We ran optB86b-vdW on an YHfSb(100) slab (space group P4/nmm, tetragonal) (8.5 Å thick film) (remark: doubtful: it includes the strain energy of another functional's geometry) and found that its surface energy is 1.59 J m-2. We ran SevenNet-l3i5 (machine-learned potential) on Al substituting for Si (next to 10 Mo) in WMo9Ge4Si2 (space group P1) (1 in 4) and found that its energy of substitution is 0.46 eV. When a NaLi2AgI4(100) slab (space group I-42m, tetragonal) (13.2 Å thick film) is calculated with LDA, the E_vac − E_CBM is 3.32 eV. When TlTe (space group C2/c, monoclinic) is calculated with r²SCAN (remark: doubtful), the density of states within about 0.4 eV of the Fermi energy is 0.304 states/eV per atom.